Simulation summary

Sc2CuAl [Amm2]
functional: PBEsol
minimum optical phonon frequency ω_min at the Γ point (imaginary modes negative): 131.6 cm⁻¹

Ag2Ga2S3Te [C2], -1.5% biaxial strain parallel to (010)
functional: revPBE0
minimum optical phonon frequency ω_min at the Γ point (imaginary modes negative): 34.18 cm⁻¹